Computed values

When an O vacancy with added 2 F near the interface of SiO2 on Si0.5Ge0.5(001) strained to Si (0.3 Å into the Si0.5Ge0.5 from interface 1) is calculated with r²SCAN (remark: one site in one model; not checked against measurements), the binding energy (positive if bound) relative to 2 separate atoms of interstitial F 8.4 Å into the Si0.5Ge0.5 (Fermi level at the VBM of Si0.5Ge0.5) is 4.23 eV, the binding energy (positive if bound) relative to 2 separate atoms of interstitial F 8.4 Å into the Si0.5Ge0.5 (Fermi level at mid-gap of Si0.5Ge0.5) is 4.36 eV and the binding energy (positive if bound) relative to 2 separate atoms of interstitial F 8.4 Å into the Si0.5Ge0.5 (Fermi level at the CBM of Si0.5Ge0.5) is 3.94 eV.